Calculated properties

formula  system  theory  remark  intensity-weighted mean harmonic frequency [cm^-1]  harmonic frequency ω of the deuterated analog (D for H) [cm^-1]
α-cristobalite SiO2(101) with 4.9 single silanols per nm²  band of the antisymmetric N-C stretch of CH3 bonded to N (mixed with the rock of CH3 bonded to C; 2 modes per cell) at the reacting site after the step O-H* + Mo(NtBu)2(NMe2)2 → O-Mo(NtBu)2(NMe2)* + HNMe2, 1.6 nm² cell  r²SCAN+rVV10  such values missed their lab check in r2SCAN+rVV10; the product may have lower forms  1178  1102